We ran r²SCAN on wurtzite GaN with Sc on 41.7% of the cation sites, with the dopants filling whole columns along c (stress-free, Ga28Sc20N48 cell) (remark: not checked against measurements) and found that its ε_⊥^S (static, E ⊥ c) is 10.98 and its low-frequency dielectric constant for E ∥ c, clamped cell is 13.52.